| formula | case | functional | remark | result |
|---|---|---|---|---|
| gaseous NbMe | name: methylniobium | ωB97M-V//ωB97X-D3(BJ) | the triplet is spin-contaminated, so the true gap may differ much | electronic energy of the triplet relative to the quintet 0.43 eV |
| α-Al$_{2}$O$_{3}$(0001)-supported W_3 cluster (bare support) | without surface reaction | r²SCAN+rVV10 | this method missed its lab check; the flat form isn't level | energy of the heaped or upright form less the flat-lying form 0.40 eV |
| melt-quenched amorphous InGaZnO$_{4}$ (quench rate 270 K/ps) | O atom (bonded to 1 In, 1 Ga and 1 Zn; 2.58 Å from the defect) at interstitial H (charge -1; as H on metal; nearest metals Zn at 1.6 Å, In at 1.8 Å, Zn at 3.0 Å, Ga at 3.2 Å and In at 3.3 Å) | r²SCAN | not checked against measurements; a learned potential made the glass; usually not the lowest form at this charge; includes a lasting rearrangement of the glass; without the cell's charged background, about 0.2 eV higher per unit of positive charge; with the core hole its sign may differ | initial-state O 1s binding-energy shift (relative to its element's mean in the defect-free film) -0.38 eV; initial-state O 1s binding-energy shift (relative to the same atom without the defect) -0.03 eV |
| Pt(111) with 0.9 O/nm² on the terrace | etch step *PtO + *O → PtO2(g) (the Pt is an adatom, and takes O from the terrace), lateral cell area of 1.07 nm² | rev-vdW-DF2//r²SCAN+rVV10 | not checked against measurements; a structure isn't fully relaxed; its electronic state is in doubt | reaction energy (to the adsorbed product in its lowest form found) -0.47 eV; desorption energy of the gaseous product (from its lowest adsorbed form found) 2.84 eV |